Calculated properties

| Crystal | Case | Theory | Remark | Result |
|---|---|---|---|---|
| NH3* → NH2* + H* on Mo(110) precovered with 10.7 F/nm² | A = 1.12 nm² | harmonic transition-state theory on optB88-vdW//rev-vdW-DF2 | the same calculation in rev-vdW-DF2 missed its lab check on clean surfaces' barriers; the layer has a lower arrangement that the search missed; the barrier may be too high, as the path starts above the reactants' lowest state | log10 of the forward rate constant in s⁻¹ (200 °C) 3.6; log10 of the forward rate constant in s⁻¹ (300 °C) 5.2; log10 of the forward rate constant in s⁻¹ (400 °C) 6.3; log10 of the backward rate constant in s⁻¹ (300 °C, per site at unit coverages) 1.0 |
| IrCl* dissociation to Ir* and Cl* on Ir(111) at a preadsorbed Si coverage of 16.5 nm⁻² | A = 1.03 nm² | harmonic transition-state theory on r2SCAN+rVV10//rev-vdW-DF2 | the same calculation in rev-vdW-DF2 missed its lab check on clean surfaces' barriers; the surface itself rearranges; the layer rearranges into a lower form than its reference; an adsorbed state may be short-lived; the layer has a lower arrangement that the search missed; the saddle has no imaginary mode on a rigid slab; counts from the reactant's rearranged layer; the top may be too high, as its layer is in a higher form than the reactant's; the layer is metastable | log10 of the forward rate constant in s⁻¹ (200 °C) 5.2; log10 of the forward rate constant in s⁻¹ (300 °C) 6.5; log10 of the forward rate constant in s⁻¹ (400 °C) 7.4 |
| cleavage of hydrogen from surface-bound (CH3)3CNH2, with (CH3)3CNH and H both staying adsorbed, on tetragonal MoSi2(112) terminated by silicon | - | harmonic transition-state theory on optB88-vdW//rev-vdW-DF2 | the same calculation in rev-vdW-DF2 missed its lab check on barriers | log10 of the forward rate constant in s⁻¹ (200 °C) 4.3; log10 of the forward rate constant in s⁻¹ (300 °C) 5.8; log10 of the forward rate constant in s⁻¹ (400 °C) 6.9; log10 of the backward rate constant in s⁻¹ (300 °C, per site at unit coverages) 0.5; log10 of the reaction probability per collision from the gas (300 °C) -0.2 |
| surface reaction CHCHCHCHC(ads) + O(ads) → CCHCHCHC(ads) + OH(ads) on Rh(111) | - | harmonic transition-state theory on optB88-vdW//rev-vdW-DF2 | the same calculation in rev-vdW-DF2 missed its lab check on barriers | log10 of the forward rate constant in s⁻¹ (200 °C, per site at unit coverages) 0.0; log10 of the forward rate constant in s⁻¹ (300 °C, per site at unit coverages) 2.4; log10 of the forward rate constant in s⁻¹ (400 °C, per site at unit coverages) 4.2; log10 of the backward rate constant in s⁻¹ (300 °C, per site at unit coverages) 1.8 |
| the reaction CH3CHOH* → CH3CHO* + H* on Ru(0001) | - | harmonic transition-state theory on rev-vdW-DF2 | this method missed its lab check on barriers | log10 of the forward rate constant in s⁻¹ (200 °C) 7.9; log10 of the forward rate constant in s⁻¹ (300 °C) 8.9; log10 of the forward rate constant in s⁻¹ (400 °C) 9.5; log10 of the backward rate constant in s⁻¹ (300 °C, per site at unit coverages) 3.2 |
| cleavage of hydrogen from surface-bound CH3CH2CH3, with CH3CH2CH2 and H both staying adsorbed, on C54-TiSi2(111) terminated by silicon | - | harmonic transition-state theory on RPBE//rev-vdW-DF2 | the reactant is unbound in this method, so this means little | log10 of the forward rate constant in s⁻¹ (200 °C) -4.9; log10 of the forward rate constant in s⁻¹ (300 °C) -2.1; log10 of the forward rate constant in s⁻¹ (400 °C) 0.0 |
| decomposition of surface-bound N2H4 to 2 surface-bound NH2 fragments on the W(110) facet | - | harmonic transition-state theory on r2SCAN+rVV10//rev-vdW-DF2 | the same calculation in rev-vdW-DF2 missed its lab check on barriers | log10 of the forward rate constant in s⁻¹ (200 °C) 10.2; log10 of the forward rate constant in s⁻¹ (300 °C) 10.8; log10 of the forward rate constant in s⁻¹ (400 °C) 11.2; log10 of the backward rate constant in s⁻¹ (300 °C, per site at unit coverages) -15.3; log10 of the reaction probability per collision from the gas (300 °C) 0.0 |
| surface reaction C2H5(ads) → C2H4(ads) + H(ads) on the Mo/N-terminated (001) plane of β-Mo2N | - | harmonic transition-state theory on r2SCAN+rVV10//rev-vdW-DF2 | the same calculation in rev-vdW-DF2 missed its lab check on barriers | log10 of the forward rate constant in s⁻¹ (200 °C) 8.5; log10 of the forward rate constant in s⁻¹ (300 °C) 9.2; log10 of the forward rate constant in s⁻¹ (400 °C) 9.8; log10 of the backward rate constant in s⁻¹ (300 °C, per site at unit coverages) 4.7 |
| dissociation of adsorbed CH2CHCHC into adsorbed CHCHCHC and H on the Al/Rh-terminated RhAl(110) surface | - | harmonic transition-state theory on optB88-vdW//rev-vdW-DF2 | the same calculation in rev-vdW-DF2 missed its lab check on barriers | log10 of the forward rate constant in s⁻¹ (200 °C) 7.2; log10 of the forward rate constant in s⁻¹ (300 °C) 8.3; log10 of the forward rate constant in s⁻¹ (400 °C) 9.1; log10 of the backward rate constant in s⁻¹ (300 °C, per site at unit coverages) 7.3 |
| CH3(a) → CH2(a) + H(a) on the Al-terminated (110) face of Al3Ti | - | harmonic transition-state theory on optB88-vdW//rev-vdW-DF2 | the same calculation in rev-vdW-DF2 missed its lab check on barriers | log10 of the forward rate constant in s⁻¹ (200 °C) 2.2; log10 of the forward rate constant in s⁻¹ (300 °C) 3.9; log10 of the forward rate constant in s⁻¹ (400 °C) 5.1; log10 of the backward rate constant in s⁻¹ (300 °C, per site at unit coverages) 5.6 |
| the reaction SiH2OH* → SiHOH* + H* on Ru/Si-terminated CsCl-type RuSi(110) | - | harmonic transition-state theory on RPBE//rev-vdW-DF2 | - | log10 of the forward rate constant in s⁻¹ (200 °C) 8.2; log10 of the forward rate constant in s⁻¹ (300 °C) 9.2; log10 of the forward rate constant in s⁻¹ (400 °C) 9.9; log10 of the backward rate constant in s⁻¹ (300 °C, per site at unit coverages) 10.6 |
| CH2NH(a) → CH2N(a) + H(a) on the Al-terminated (100) face of RuAl | - | harmonic transition-state theory on r2SCAN+rVV10//rev-vdW-DF2 | the same calculation in rev-vdW-DF2 missed its lab check on barriers | log10 of the forward rate constant in s⁻¹ (200 °C) -3.6; log10 of the forward rate constant in s⁻¹ (300 °C) -0.6; log10 of the forward rate constant in s⁻¹ (400 °C) 1.5; log10 of the backward rate constant in s⁻¹ (300 °C, per site at unit coverages) 1.2; log10 of the reaction probability per collision from the gas (300 °C) -3.8 |